First-principles data

InAl$_4$SbAs$_4$ in Imm2, no. 44; PBEsol; polycrystalline longitudinal elastic wave velocity v$_l$ 5.069 km s⁻¹; isotropic aggregate V$_S$ 2.821 km s⁻¹; Debye temperature from elastic wave velocities 319.8 K
BiSeO in I4/mmm; rMGGAC; calculated E$_g$ 0.97 eV
CuIn3As2Se2 in P-4m2; r2SCAN; G$_{Hill}$ 25.21 GPa; Hill Young's modulus E$_H$ 65.99 GPa; elastic modulus C$_{11}$ 100.0 GPa; elastic modulus C$_{12}$ 28.23 GPa; elastic modulus C$_{13}$ 46.66 GPa; elastic modulus C$_{33}$ 75.26 GPa
Y$_3$PdLiAg in I4/mmm, no. 139; MACE-MPA-0 (machine-learned potential); formation energy per atom -0.39 eV/atom
CTiV in P3m1, 1 + 1 superlattice; r2SCAN; volume 11.8 Å3/atom
NiSiS3 in C2/m; r²SCAN+rVV10; average nearest-neighbor distance at the 4-coordinate Ni site 2.200 Å
Ba2CdGa2O6 in C2/m; r2SCAN; formation energy per atom -2.13 eV/atom
SrSnC in P4/nmm, no. 129; HSE12s (remark: without LO-TO splitting); highest phonon wavenumber at q = 0 (without LO–TO splitting) 724 1/cm